Simulation summary

Formula; System; Functional; Remark; ETS relative to the separated reactants [eV]; Activation energy Ea referenced to the adsorbed state [eV]
amorphous SiO2 with 4.1 OH/nm²; "reaction O-[C3H9Si]* + Mo(NtBu)2(NMe2)2 → O-Mo(NtBu)2(NMe2)* + [C3H9Si]NMe2 (Mo(NtBu)2(NMe2)2 = bis(tert-butylimido)bis(dimethylamido)molybdenum) at a full inhibitor layer of (dimethylamino)trimethylsilane (bound by SiMe3(NMe2) + H* → SiC3H9* + C2H7N; 2.8 per nm²), less one molecule per cell,, surface cell area 1.45 nm²"; r2SCAN+rVV10; "not checked against measurements; an unconfirmed saddle; one patch of a glass that a learned potential made; the slab has a lower form"; 1.33; 2.07